DFT results

| compound | space group | theory | c44 [GPa] | ν_H | v_L (polycrystal) [km/s] | polycrystalline shear wave velocity [km/s] | Debye temperature from elastic constants [K] |
|---|---|---|---|---|---|---|---|
| CuGa2Te4 | P-42m | PET-MAD-S 1.6 (machine-learned potential) | 27.31 | 0.289 | 3.262 | 1.776 | 190.8 |
| Hg2Mg5S4Se3 | R3m | PET-OMAD-S (machine-learned potential) | 12.30 | 0.376 | 4.059 | 1.812 | 208.7 |